DFT results

Within DFT (PBEsol), In2Ga2NAs3 [Pm] is found to have a formation energy per atom of -0.10 eV/atom. NaPF4 [Cmcm] (on the lattice of NaBF4) was studied in DFT (PBEsol), where its orientationally averaged effective hole mass (harmonic average) equals 2.992 m_e. Within DFT (PBE), ordered Sn0.5Si0.5O2 [Pmma] (3 GPa) is found to have a V/N of 22.0 A^3/atom. Within PET-OMAD-S (machine-learned potential), AlW6 [Fmmm] is found to have a V/N of 15.5 A^3/atom. Within DFT (PBEsol), CaNiGeH [P4/nmm] (ε_biax = +1% in the (100) plane, all other strains zero) is found to have a nearest-neighbor distance averaged over all atoms of 2.309 angstrom, a minimum first-shell distance around H of 2.295 angstrom and a longest H bond length in the first coordination shell of 2.304 angstrom. Ni3Al4 [R-3m] was studied in DFT (PBE), where its density of states N(E) averaged over approximately E_F ± 0.2 eV equals 0.573 states/eV per atom. AlB5N5Sb [Cm] was studied in PBE+D3(BJ), where its Sb-site bond distance averaged over the first neighbor shell equals 2.272 angstrom. InGaAsSb [P3m1] (under +3% shear between [0001] and [1-100]) was studied in CHGNet 0.3.0 (machine-learned potential), where its softest optical mode frequency at q = 0 (negative if unstable) equals 25.78 cm-1. RhCo4Ag [P-6] ((10-10) biaxial strain, ε = +4.5%) was studied in revPBE, where its density of states N(E) averaged over approximately E_F ± 0.2 eV equals 0.978 states/eV per atom, its spin polarization around the Fermi energy equals -68.89 % and its maximum site-projected spin moment equals 1.945 μB. Within SevenNet-l3i5 (machine-learned potential), Eu2PtAu [Fm-3m] is found to have a V/N of 25.2 A^3/atom. HfTa3C2N2 [P3m1] (-2.4% [0001] uniaxial strain, lateral dimensions fixed) was studied in RPBE, where its theoretical E_gap equals 0.00 eV. ordered Mg0.75Zn0.25O [Pm-3m] was studied in SevenNet-l3i5+D3(BJ) (machine-learned potential), where its total energy with respect to the C2/m structure equals 0.87 meV per atom.